DFT results

* methylated amorphous SiO2 with 2.8 Si-CH3/nm² and 1.4 OH/nm² (model of SiOCH), tris(acetylacetonato)ruthenium adsorbed on a full inhibitor layer of acetic acid (bound by AcOH + OH* → C2H3O2* + H2O; 0.7 per nm²), 1.45 nm² cell, gas at 10 Pa: transition-state theory on HSE06-D3(BJ)//r2SCAN+rVV10 (remark: not checked against measurements; crowded by its periodic images; one patch of a glass that a learned potential made; the slab may have a lower form; with estimated vibrations) log10(θ) at adsorption-desorption equilibrium for the intact molecule, 250 °C, reactions ignored -4.9